First-principles data

NiPd₅ intermetallic (#129), (1 0 3) face
functional: DFT (r2SCAN)
work function: 4.85 eV